First-principles data

intermetallic PdIn<sub>2</sub> (Fm-3m, no. 225) by r²SCAN+SOC -> volume 21.8 Å³ per atom
SrPdO<sub>3</sub> (strontium palladium oxide) (P6<sub>3</sub>22, no. 182) by r2SCAN -> volume 15.2 Å³ per atom
intermetallic SrCa<sub>2</sub>Au<sub>3</sub> (P4/mmm, no. 123) by r2SCAN -> volume 24.7 Å³ per atom
intermetallic Cu<sub>2</sub>AgZn (Pm, no. 6) by PET-OMAD-S (machine-learned potential) -> volume 13.3 Å³ per atom
BeZnSi<sub>2</sub>P<sub>4</sub> (I-4, no. 82) by BLYP -> volume 18.9 Å³ per atom
Ca<sub>3</sub>Ga<sub>2</sub>As<sub>4</sub> (calcium gallium arsenide) (C2/c, no. 15) by MACE-MPA-0 (machine-learned potential) -> volume 24.9 Å³ per atom
HfV<sub>2</sub>C<sub>2</sub>N (P3m1, no. 156) by PET-OMat-S (machine-learned potential) -> volume 10.1 Å³ per atom
Ta<sub>2</sub>V<sub>2</sub>CN<sub>3</sub> (P3m1, no. 156) by SCAN -> volume 9.8 Å³ per atom
ordered Sn<sub>0.5</sub>Ge<sub>0.25</sub>Si<sub>0.25</sub> (Pmm2, no. 25), (001) plane strained biaxially by +0.75% by HSE06 -> volume 28.1 Å³ per atom
ZrSn<sub>2</sub>S<sub>3</sub>Se<sub>3</sub> (P3m1, no. 156), (0001) plane strained biaxially by -0.5% by r²SCAN+D3(BJ)-ATM -> volume 24.6 Å³ per atom
CuHg<sub>2</sub>GaSe<sub>4</sub> (copper mercury gallium selenide) (I-42m, no. 121) by HSE06 -> volume 25.6 Å³ per atom
intermetallic Mg<sub>3</sub>TiRh<sub>4</sub> (R-3m, no. 166) by r2SCAN -> volume 14.6 Å³ per atom
B$_{2}$GeO$_{6}$Zn (R$\bar{3}$) by AM05 -> volume 8.8 Å³ per atom
intermetallic Hf<sub>2</sub>RuAl<sub>3</sub> (R-3m, no. 166) by LAK -> volume 17.0 Å³ per atom
Ga<sub>6</sub>PAs<sub>3</sub>Sb<sub>2</sub> (P3m1, no. 156) by PET-OMat-S (machine-learned potential) -> volume 25.4 Å³ per atom
rhombohedral double perovskite Ba<sub>2</sub>BiTaO<sub>6</sub> by PET-MAD-S 1.6 (machine-learned potential) -> volume 15.8 Å³ per atom